Calculated properties

- H-terminated Ge(111) (one H per surface Ge atom), etch step (*Ge)SiHF2 + HF(g) → *GeH + SiHF3(g) (HF breaking the last Si-Ge back bond), A_cell = 1.25 nm²: transition-state theory on HSE06-D3(BJ)//r²SCAN+rVV10 (remark: r2SCAN+rVV10 missed its lab check on barriers) log10 of the rate of crossing the barrier in s⁻¹ (from the gas at 1 Torr, per free site, 25 °C) -17.4, log10 of the rate of crossing the barrier in s⁻¹ (from the gas at 1 Torr, per free site, 250 °C) -8.8, log10 of the rate of crossing the barrier in s⁻¹ (from the gas at 1 Torr, per free site, 600 °C) -4.2, log10 of the rate constant of crossing the barrier in s⁻¹ (from the adsorbed state, 25 °C) -11.1, log10 of the rate constant of crossing the barrier in s⁻¹ (from the adsorbed state, 250 °C) -1.3
- Br-terminated Si(001)-(2×1) except at the reaction site, reaction SiH3CH3(g) → SiH2CH3* + H* (dissociative adsorption) at the two atoms of one dimer (bare Si and bare Si), in-plane supercell area 2.36 nm²: transition-state theory on HSE06-D3(BJ)//r²SCAN+rVV10 with a ωB97M-V cluster correction (remark: r2SCAN+rVV10 missed its lab check on barriers) log10 of the rate of crossing the barrier in s⁻¹ (from the gas at 1 Torr, per free site, 400 °C) 4.3, log10 of the rate of crossing the barrier in s⁻¹ (from the gas at 1 Torr, per free site, 600 °C) 3.7, log10 of the rate of crossing the barrier in s⁻¹ (from the gas at 1 Torr, per free site, 800 °C) 3.4, log10 of the rate of crossing the barrier in s⁻¹ (from the gas at 1 Torr, per free site, 1000 °C) 3.2, log10 of the rate constant of crossing the barrier in s⁻¹ (from the adsorbed state, 400 °C) 9.7, log10 of the rate constant of crossing the barrier in s⁻¹ (from the adsorbed state, 600 °C) 10.4
- (0001)-oriented α-quartz (SiO2) with 9.7 × 10¹⁴ geminal surface hydroxyls per cm², etch step (*O)Si(OH)3 + H2O(g) → *OH + Si(OH)4(g) (H2O breaking the last Si-O back bond; once the site has reacted with 1 H2O), A_cell = 1.44 nm²: transition-state theory on HSE06-D3(BJ)//r²SCAN+rVV10 with a ωB97M-V cluster correction (remark: r2SCAN+rVV10 missed its lab check on barriers; a higher saddle may lie on the way; the products lie above the transition state) log10 of the rate of crossing the barrier in s⁻¹ (from the gas at 1 Torr, per free site, 25 °C) -13.2, log10 of the rate of crossing the barrier in s⁻¹ (from the gas at 1 Torr, per free site, 250 °C) -7.0, log10 of the rate of crossing the barrier in s⁻¹ (from the gas at 1 Torr, per free site, 600 °C) -3.6, log10 of the rate constant of crossing the barrier in s⁻¹ (from the adsorbed state, 25 °C) -11.9, log10 of the rate constant of crossing the barrier in s⁻¹ (from the adsorbed state, 250 °C) -1.6, log10 of the rate constant of crossing the barrier in s⁻¹ (from the adsorbed state, 600 °C) 3.8
- clean Si(001)-2×1, with its top three layers of Ge, reaction Ge2H6(g) → GeH3* + GeH3* (dissociative adsorption; the two halves go to facing atoms of two dimer rows) at whichever two nearby dimer atoms give the lowest path (bare Ge and bare Ge), 2.36 nm² cell: transition-state theory on RPBE//r²SCAN+rVV10 (remark: r2SCAN+rVV10 missed its lab check on barriers) log10 of the rate of crossing the barrier in s⁻¹ (from the gas at 1 Torr, per free site, 400 °C) -7.2, log10 of the rate of crossing the barrier in s⁻¹ (from the gas at 1 Torr, per free site, 600 °C) -5.1, log10 of the rate of crossing the barrier in s⁻¹ (from the gas at 1 Torr, per free site, 800 °C) -3.8, log10 of the rate of crossing the barrier in s⁻¹ (from the gas at 1 Torr, per free site, 1000 °C) -2.9
- otherwise H-terminated 4H-SiC(0001) with bilayer steps, reaction C2H2(g) → C2H2* (addition to dangling bonds; one C atom bonds to each site) at two neighbouring atoms of a step's edge (bare C and bare C), in-plane supercell area 2.62 nm²: transition-state theory on ωB97M-V//r²SCAN+rVV10 (remark: r2SCAN+rVV10 missed its lab check on barriers; a spin crossing wasn't calculated) log10 of the rate of crossing the barrier in s⁻¹ (from the gas at 1 Torr, per free site, 1100 °C) 2.4, log10 of the rate of crossing the barrier in s⁻¹ (from the gas at 1 Torr, per free site, 1350 °C) 2.7, log10 of the rate of crossing the barrier in s⁻¹ (from the gas at 1 Torr, per free site, 1600 °C) 2.9
- β-Si3N4(0001) (NH2: 6.0 nm⁻², NH: 6.0 nm⁻²), etch step (*N)2(*NH)SiBr + HF(g) → (*N)2(*NH)SiF + HBr(g) (HF replacing Br), A_cell = 1.50 nm²: transition-state theory on rev-vdW-DF2//r²SCAN+rVV10 (remark: r2SCAN+rVV10 missed its lab check on barriers) log10 of the rate of crossing the barrier in s⁻¹ (from the gas at 1 Torr, per free site, 250 °C) -3.7, log10 of the rate of crossing the barrier in s⁻¹ (from the gas at 1 Torr, per free site, 600 °C) -0.8, log10 of the rate constant of crossing the barrier in s⁻¹ (from the adsorbed state, 25 °C) -10.3, log10 of the rate constant of crossing the barrier in s⁻¹ (from the adsorbed state, 250 °C) 0.0, log10 of the rate constant of crossing the barrier in s⁻¹ (from the adsorbed state, 600 °C) 5.5
- amorphous InGaZnO4 with 6.9 OH per nm², reaction O-Sn(iPr)(NMe2)2* + H2O → O-Sn(iPr)(NMe2)(OH)* + HNMe2 (co-reactant's ligand exchange; following O-H* + Sn(iPr)(NMe2)3 → O-Sn(iPr)(NMe2)2* + HNMe2; the grafted Sn is bonded to two O of the surface), 1.16 nm² cell: transition-state theory on r²SCAN+rVV10 (remark: this method missed its lab check on barriers; one patch of a glass that a learned potential made) log10 of the rate of crossing the barrier in s⁻¹ (from the gas at 1 Torr, per free site, 100 °C) 4.5, log10 of the rate of crossing the barrier in s⁻¹ (from the gas at 1 Torr, per free site, 200 °C) 4.0, log10 of the rate of crossing the barrier in s⁻¹ (from the gas at 1 Torr, per free site, 300 °C) 3.7, log10 of the rate of crossing the barrier in s⁻¹ (from the gas at 1 Torr, per free site, 400 °C) 3.5, log10 of the rate constant of crossing the barrier in s⁻¹ (from the adsorbed state, 100 °C) 4.8, log10 of the rate constant of crossing the barrier in s⁻¹ (from the adsorbed state, 200 °C) 6.5